## amorphous InGaZnO4, O atom (bonded to 2 In and 2 Zn; 3.90 Å from the defect) at an O vacancy (charge 0; the missing O was bonded to 1 In, 1 Ga and 2 Zn; nearest metals In at 1.7 Å, Ga at 1.7 Å, Zn at 2.4 Å, Zn at 2.8 Å and In at 3.6 Å)
r²SCAN results
remark: such values missed their lab check; a learned potential made the glass
quadrupole coupling C_Q of ¹⁷O: 2.72 MHz
field-gradient asymmetry η: 0.55